Simulation summary

Sr₂GeMnO₆ in #164 by GGA-PBEsol (remark: not the ground state) -> lowest optical phonon frequency at Γ (imaginary shown as negative) -57.53 cm⁻¹
Sc₂TiBiO₆ in #146, biaxially strained by +0.8% in the (112̄0) plane by MACE-MPA-0 (machine-learned potential) -> ΔE vs. the undeformed cell 0.925 meV/atom, direction-averaged in-plane stress σip (positive for tension) 1.449 GPa
mercuric sulfate (HgSO₄) in #216 by DFT-LDA -> electron band mass 0.44 mₑ
κ-aluminum oxide, biaxially strained by +2% in the (001) plane by GGA-PBEsol -> hole effective mass (harmonic mean over directions) 1.339 mₑ, ΔE vs. the undeformed cell 9.368 meV/atom, direction-averaged in-plane stress σip (positive for tension) 8.126 GPa
La₂AgZnSb₄ in #115, biaxially strained by -2% in the (001) plane by r²SCAN -> ε⊥ (normal to the (001) plane) 2.140 %
SrSnO₂ in #11, +0.75% shear deformation between [001] and [010] by GGA-PBE -> electron band mass 0.97 mₑ
ScGaO3 in Pnma, -1.5% uniaxial strain along [001] by GGA-PBE -> volume 10.3 A^3/atom
MoPt2Ni2Si4 in P3m1 by GGA-PBE -> volume 15.3 A^3/atom
CdMn₂ZnTe₄ in #6 by GGA-PBE -> volume 32.4 A^3/atom
In₃GaAl₂N₆ in #156 by HSE06@PBE -> computed band-gap energy 1.64 eV
LaFe₂Si₂ in #139 by WC (remark: doubtful: it includes the strain energy of another functional's geometry) -> ΔHf -0.60 eV atom⁻¹
Ni₂CoSn in #225 by optB88-vdW -> net magnetic moment μ 0.40 μ_B/atom
NbReS4, sheet, +1.2% biaxial strain in its plane by SevenNet-0 (machine-learned potential) -> ΔE vs. the undeformed cell 3.272 meV/atom, mean in-plane 2D stress (positive = tensile) 1.384 N/m
BaAl₂HfO₆ in #123, external pressure of 7.5 GPa by r²SCAN -> volumetric strain -3.304 %
Al₃P₂As in #156 by r²SCAN -> hole effective mass (harmonic mean over directions) 0.335 mₑ
4H-silicon carbide, +1.2% shear deformation between [112̄0] and [11̄00] by GFN1-xTB (tight binding) -> computed band-gap energy 2.36 eV [expt.: unstrained SiC (4H, P63mc): band gap = 3.3 eV]